Simulation summary

Formula; Symmetry; System; Functional; Remark; Result
freestanding (101)-oriented tetragonal HfO2 (P42/nmc) thin film with a thickness of 5 cation layers; -; indexed with a = 3.6 Å, b = 3.6 Å, c = 5.2 Å, (2×1) surface cell, unpassivated; one-shot HSE06 on r2SCAN+rVV10 orbitals and geometries; not checked against measurements; "surface energy σ (mean of both faces) 1.20 J/m2; excess energy over the monoclinic bulk crystal (space group P21/c) 490.8 meV per cation; parent-crystal ΔE vs. bulk monoclinic (P21/c) 155.5 meV per cation"
slab model of the orthorhombic Pca21 Hf0.5Zr0.5O2 (010) surface (free-standing, 6 cation layers); -; polar axis c, Hf and Zr in alternate planes, with 1 × (3 O replaced by 2 N) on each face per 27 Å² cell; one-shot HSE06 on r2SCAN+rVV10 orbitals and geometries; not checked against measurements; "surface energy σ (mean of both faces, relative to the crystal and free NH3 and H2O at 0 K) 4.57 J/m2; energy with respect to the bulk monoclinic (P21/c) phase and isolated NH3 and H2O molecules at 0 K 1328.4 meV per cation; parent-crystal ΔE vs. bulk monoclinic (P21/c) 66.1 meV per cation; reaction energy per 3 O replaced by 2 N in the bare film, consuming NH3 and releasing H2O (negative if favorable) 4.535 eV; Δ(E_vac − E_VBM) relative to the bare film (bulk VBM, mean of the two faces) -1.00 eV"
slab model of the orthorhombic Pca21 ZrO2 (001) surface (free-standing, 2 cation layers); -; c-axis polarization, per 27 Å² cell: 1 extra OH⁻ on the positive side, 1 extra H⁺ on the negative side; r2SCAN on r2SCAN+rVV10 geometries; "not checked against measurements; it may have no barrier to the lower form; only metastable"; "surface energy σ (mean of both faces, relative to the crystal and free H2O at 0 K) 1.12 J/m2; E − E_ref (ref.: bulk monoclinic P21/c with isolated H2O at 0 K) 980.7 meV per cation"
rhodium aluminide(100) slab; Pm-3m, No. 221; outer planes as cut: Rh/Al/Rh/Al at depths of 0.0/1.5/3.0/4.5 Å; r2SCAN+rVV10//rev-vdW-DF2; not checked against measurements; surface energy σ (at mid-range chemical potentials) 3.44 J/m2
freestanding anatase (I41/amd) TiO2 (100) slab with 8 cation layers; -; 2×1 slab, coverage of 4 HCl per 72 Å² on each face; PBEsol on r2SCAN+rVV10 geometries; not checked against measurements; "surface energy σ (mean of both faces, relative to the crystal and free HCl at 0 K) -0.23 J/m2; binding energy per adsorbed HCl relative to the pristine film (negative for favorable binding) -1.034 eV"